Computed values

Formula	Symmetry	Case	Theory	Remark	Result
MoNb2InO6 (010) surface	Amm2, orthorhombic	-	r2SCAN	on (010), with the saddle 0.15 eV below the gas	ΔE‡_diss from H2(g) (r²SCAN) 0 eV
Ga8Ir4B (102) surface	I41/acd, tetragonal	-	r2SCAN	on (102), nearest to Ir	ΔE‡_diss from H2(g) (r²SCAN) 0.06 eV; transition-state (TS) energy for H2 splitting at the r2SCAN level 0.06 eV
Ga3Nb (112) surface	I4/mmm, tetragonal	-	r2SCAN	on (112), with the saddle 0.53 eV below the gas	ΔE‡_diss from H2(g) (r²SCAN) 0 eV
Ni6YSi6 (001) surface	P-4b2, tetragonal	-	r2SCAN	on (001), next to Si and Y	ΔE‡_diss from H2(g) (r²SCAN) 0.62 eV; activation barrier E_a for H2(ads) dissociation calculated with the r2SCAN functional 0.81 eV; transition-state (TS) energy for H2 splitting at the r2SCAN level 0.62 eV; r2SCAN energy of H2 fragments coadsorbed on neighboring sites 0.53 eV
tetragonal silver gallium sulfide (110) surface	-	-	r2SCAN	on (110), next to Ga and S	ΔE‡_diss from H2(g) (r²SCAN) 1.08 eV; activation barrier E_a for H2(ads) dissociation calculated with the r2SCAN functional 1.13 eV; transition-state (TS) energy for H2 splitting at the r2SCAN level 1.08 eV; r2SCAN energy of H2 fragments coadsorbed on neighboring sites -0.15 eV
TiPdCl6 (110) surface	Fdd2, orthorhombic	-	r2SCAN	on (110), nearest to Pd	ΔE‡_diss from H2(g) (r²SCAN) 0.51 eV
InBiS2 (100) surface	P21/m, monoclinic	-	r2SCAN	on (100), next to In and S	ΔE‡_diss from H2(g) (r²SCAN) 0.88 eV; r2SCAN energy of H2 fragments coadsorbed on neighboring sites 0.62 eV; transition-state (TS) energy for H2 splitting at the r2SCAN level 0.88 eV
Ga8Pd3Sm3 (001) surface	Immm, orthorhombic	-	r2SCAN	on (001), with the saddle 0.07 eV below the gas	ΔE‡_diss from H2(g) (r²SCAN) 0 eV
Ca2SnO4	Pbam	(101) surface	r2SCAN	on (101), next to Ca and O	ΔE‡_diss from H2(g) (r²SCAN) 0.04 eV; activation barrier E_a for H2(ads) dissociation calculated with the r2SCAN functional 0.19 eV; transition-state (TS) energy for H2 splitting at the r2SCAN level 0.04 eV; r2SCAN energy of H2 fragments coadsorbed on neighboring sites -0.10 eV
Zn3Cu2Ni2Ge (212) surface	Pmmn, orthorhombic	-	r2SCAN	on (212), nearest to Ni	ΔE‡_diss from H2(g) (r²SCAN) 0.06 eV
PdCaAs (112) surface	I41md, tetragonal	-	r2SCAN	on the Pd side of (112), with the saddle 0.13 eV below the gas	ΔE‡_diss from H2(g) (r²SCAN) 0 eV
SrZnO2	Pnma	(101) surface	r2SCAN	on (101), next to O and Sr	ΔE‡_diss from H2(g) (r²SCAN) 0.25 eV; activation barrier E_a for H2(ads) dissociation calculated with the r2SCAN functional 0.35 eV; transition-state (TS) energy for H2 splitting at the r2SCAN level 0.25 eV; r2SCAN energy of H2 fragments coadsorbed on neighboring sites 0.19 eV
CoSr2O4 (001) surface	I4/mmm, tetragonal	-	r2SCAN	on (001), next to O and Sr	ΔE‡_diss from H2(g) (r²SCAN) 0.35 eV; activation barrier E_a for H2(ads) dissociation calculated with the r2SCAN functional 0.44 eV; transition-state (TS) energy for H2 splitting at the r2SCAN level 0.35 eV; r2SCAN energy of H2 fragments coadsorbed on neighboring sites 0.17 eV
orthorhombic perovskite lanthanum indate (100) surface	-	-	r2SCAN	on (100), next to La and O	ΔE‡_diss from H2(g) (r²SCAN) 0.23 eV; activation barrier E_a for H2(ads) dissociation calculated with the r2SCAN functional 0.36 eV; transition-state (TS) energy for H2 splitting at the r2SCAN level 0.23 eV
Zr3Ca2O8 (001) surface	C2/m, monoclinic	-	r2SCAN	on (001), next to Ca, O and Zr	ΔE‡_diss from H2(g) (r²SCAN) 0.79 eV; activation barrier E_a for H2(ads) dissociation calculated with the r2SCAN functional 0.89 eV; transition-state (TS) energy for H2 splitting at the r2SCAN level 0.79 eV; r2SCAN energy of H2 fragments coadsorbed on neighboring sites 0.39 eV
Pd8GeS (001) surface	P-4, tetragonal	-	r2SCAN	on (001), with the saddle 0.12 eV below the gas	ΔE‡_diss from H2(g) (r²SCAN) 0 eV
Ni8H7 (100) surface	Fm-3m, cubic	-	r2SCAN	on the Ni4H3 side of (100), with the saddle 0.38 eV below the gas	ΔE‡_diss from H2(g) (r²SCAN) 0 eV
Zr6Hg6C5	P-3m1	(0001) surface	r2SCAN	on (0001), next to Hg	ΔE‡_diss from H2(g) (r²SCAN) 1.78 eV; r2SCAN energy of H2 fragments coadsorbed on neighboring sites 1.42 eV; transition-state (TS) energy for H2 splitting at the r2SCAN level 1.78 eV
In6Rh5Li (001) surface	Pmmn, orthorhombic	-	r2SCAN	on (001), nearest to Rh	ΔE‡_diss from H2(g) (r²SCAN) 0.12 eV
YCa4O5 (001) surface	I4/mmm, tetragonal	-	r2SCAN	on the second side of (001), next to Ca	ΔE‡_diss from H2(g) (r²SCAN) 0.44 eV; transition-state (TS) energy for H2 splitting at the r2SCAN level 0.44 eV; r2SCAN energy of H2 fragments coadsorbed on neighboring sites -1.28 eV
Ni2MgAs2 (103) surface	I4/mmm, tetragonal	-	r2SCAN	on (103), next to Ni	ΔE‡_diss from H2(g) (r²SCAN) 0.79 eV; activation barrier E_a for H2(ads) dissociation calculated with the r2SCAN functional 0.85 eV; transition-state (TS) energy for H2 splitting at the r2SCAN level 0.79 eV; r2SCAN energy of H2 fragments coadsorbed on neighboring sites 0.78 eV
InCs3O3 (10-1) surface	P-1, triclinic	-	the study of a molecule's splitting in DFT (r2SCAN, on a path from the gas that only a learned potential relaxed)	on (10−1)	ΔE‡_diss from H2(g) (r²SCAN) 0 eV
Ta2SbSe2 (100) surface	P21/m, monoclinic	-	r2SCAN	on (100), next to Ta	ΔE‡_diss from H2(g) (r²SCAN) 0.82 eV; activation barrier E_a for H2(ads) dissociation calculated with the r2SCAN functional 1.16 eV; transition-state (TS) energy for H2 splitting at the r2SCAN level 0.82 eV; r2SCAN energy of H2 fragments coadsorbed on neighboring sites 0.68 eV
Ba3O2Te	Immm	(011) surface	r2SCAN	on (011), with the saddle 0.03 eV below the gas	ΔE‡_diss from H2(g) (r²SCAN) 0 eV
K2ZnSnO4	I-4	(100) surface	r2SCAN	on (100), nearest to O and Zn	ΔE‡_diss from H2(g) (r²SCAN) 0.44 eV; activation barrier E_a for H2(ads) dissociation calculated with the r2SCAN functional 0.60 eV; transition-state (TS) energy for H2 splitting at the r2SCAN level 0.44 eV
GaZr2AsTeS	P-4m2	(001) surface	r2SCAN	on (001), nearest to Te and Zr	ΔE‡_diss from H2(g) (r²SCAN) 2.03 eV; transition-state (TS) energy for H2 splitting at the r2SCAN level 2.03 eV
Zr7N8 (100) surface	Fm-3m, cubic	-	r2SCAN	on the Zr3N4 side of (100), next to N and Zr	ΔE‡_diss from H2(g) (r²SCAN) 0.32 eV; activation barrier E_a for H2(ads) dissociation calculated with the r2SCAN functional 0.46 eV; transition-state (TS) energy for H2 splitting at the r2SCAN level 0.32 eV; r2SCAN energy of H2 fragments coadsorbed on neighboring sites -0.43 eV
Al2Tl2Cd2Ti9C5 (0001) surface	P3m1, trigonal	-	r2SCAN	on the first side of (0001), next to Tl	ΔE‡_diss from H2(g) (r²SCAN) 1.58 eV; transition-state (TS) energy for H2 splitting at the r2SCAN level 1.58 eV; r2SCAN energy of H2 fragments coadsorbed on neighboring sites 0.92 eV
Pb2HfSc2N2 (0001) surface	P-3m1, trigonal	-	r2SCAN	on (0001), next to Pb	ΔE‡_diss from H2(g) (r²SCAN) 1.52 eV; transition-state (TS) energy for H2 splitting at the r2SCAN level 1.52 eV; r2SCAN energy of H2 fragments coadsorbed on neighboring sites 1.06 eV
BiRhSe	P213	(100) surface	r2SCAN	on (100), next to Bi and Rh	ΔE‡_diss from H2(g) (r²SCAN) 0.77 eV; activation barrier E_a for H2(ads) dissociation calculated with the r2SCAN functional 1.23 eV; transition-state (TS) energy for H2 splitting at the r2SCAN level 0.77 eV; r2SCAN energy of H2 fragments coadsorbed on neighboring sites -0.09 eV
hafnium digermanide (116) surface	I41/amd, tetragonal	-	r2SCAN	on (116), next to Ge and Hf	ΔE‡_diss from H2(g) (r²SCAN) 0.11 eV; activation barrier E_a for H2(ads) dissociation calculated with the r2SCAN functional 0.55 eV; transition-state (TS) energy for H2 splitting at the r2SCAN level 0.11 eV; r2SCAN energy of H2 fragments coadsorbed on neighboring sites -0.18 eV
La5Au2Bi3Sb2	P-3m1	(01-14) surface	r2SCAN	on (01−14), with the saddle 0.09 eV below the gas	ΔE‡_diss from H2(g) (r²SCAN) 0 eV